Simulation summary

compound, system, method, remark, result
"In0.875Al0.125As0.1875P0.8125/In0.625Al0.375As0.9375P0.0625 interface, pseudomorphic on InP(110)", -, HSE06 + spin-orbit coupling, -, conduction band offset (In0.625Al0.375As0.9375P0.0625 relative to In0.875Al0.125As0.1875P0.8125) 0.039 eV; valence band offset (In0.875Al0.125As0.1875P0.8125 relative to In0.625Al0.375As0.9375P0.0625) -0.228 eV; computed bandgap of In0.875Al0.125As0.1875P0.8125 1.396 eV; computed bandgap of In0.625Al0.375As0.9375P0.0625 1.207 eV
Co impurity at the Ni site of the NiSi(010)/Si(001) heterointerface, 1.69·10¹⁴ at./cm², HSE06 hybrid DFT, an idealized interface; the same calculation in r2SCAN failed its lab check, Φ_Bn 0.70 eV; SBH for holes 0.45 eV
"Al0.6875In0.3125As/Mg0.875Cd0.125Se interface, pseudomorphic on InP(110)", -, HSE06 + spin-orbit coupling, this method failed a lab check: barrier for electrons, conduction band offset (Mg0.875Cd0.125Se relative to Al0.6875In0.3125As) 0.042 eV
SrBi2Ta2O9 (100)/t-ZrO2 (001) interface, -, r²SCAN+rVV10 with HSE06 band edges, -, valence band offset (SrBi2Ta2O9 relative to ZrO2) 0.38 eV; conduction band offset (SrBi2Ta2O9 relative to ZrO2) -1.58 eV
HfC (100)/BaNiO3 (11-20), -, r²SCAN+rVV10 with HSE06 band edges, this method failed a lab check: a barrier's change between two metals on one substrate, E_c − E_F at the interface 0.56 eV; E_F − E_v at the interface 2.64 eV
CuZn on Si(110), -, r²SCAN with HSE06 band edges, this method failed its lab check, E_c − E_F at the interface 0.69 eV; E_F − E_v at the interface 0.43 eV
W (110)/ML WSe2, -, r²SCAN+rVV10, -, unrelaxed W_sep 1.206 J m-2; interfacial separation d_int 2.559 Å; contact work function 4.955 eV; VL shift on addition of the two-dimensional layer -0.779 eV
CaMg2Sb2 (0001)/CaMg2N2 (0001) interface, -, r²SCAN+rVV10 with HSE06 band edges, -, valence band offset (CaMg2Sb2 relative to CaMg2N2) 0.94 eV; conduction band offset (CaMg2Sb2 relative to CaMg2N2) -1.19 eV
Ti3Pt/AlGaSb2 (110) metal-semiconductor junction, -, r2SCAN meta-GGA, -, interfacial energy σ 0.34 J m-2
Zr3N4 (100) with a NbSb2 (10-1) overlayer, -, r²SCAN+rVV10, -, shortest film–substrate distance 1.90 Å; interface dipole potential step ΔV 1.17 eV
P4/nmm LaOF(101) on Im-3m Mo(110), -, r²SCAN+rVV10, an idealized interface; this method failed its lab check, inverse interface capacitance 1/C_i (ions relaxed) -2.5 m²/F; interface contribution to EOT (relaxed ions) -0.9 Å
Ge-doped Ir at 600 K, -, r2SCAN meta-GGA, -, ΔG_seg (bulk → GB) -0.918 eV; E_seg at the most stable site -1.344 eV; volume misfit of the solute atom 0.258 Å^3
ScGe/CdTe (001) metal-semiconductor junction, -, r2SCAN meta-GGA, -, interfacial energy σ 0.15 J m-2
amorphous SiO2/largely crystalline HfO2 with an oxide layer of 75% Tb and 25% Pr, -, r²SCAN with HSE06's opening, a learned potential made the glass; 4f levels left out, computed band gap E_g of the slab 4.979 eV
yttrium substitution for nickel at the NiSi(001)/Si(001) interface, 1.12·10¹⁴ at./cm², HSE06 hybrid DFT, another sort of site lies lower; the contact is strongly strained; an idealized interface; the same calculation in r2SCAN failed its lab check, impurity segregation energy (interface minus bulk NiSi) -3.52 eV
AgGaS2 (110)/MgGeP2 (110) interface, -, r²SCAN+rVV10 with dielectric-dependent hybrid r²SCAN band edges, not checked against measurements, valence band offset (AgGaS2 relative to MgGeP2) -0.50 eV; conduction band offset (AgGaS2 relative to MgGeP2) -0.12 eV